CuF9K3Zn2 (#12) | r²SCAN+U | maximum local spin magnetic moment μ_spin within a sphere: 0.81 μ_B
K2NpPd2S4 (#12), 237Np Mössbauer spectrum | r2SCAN | Np IS vs. NpAl2: 3 mm/s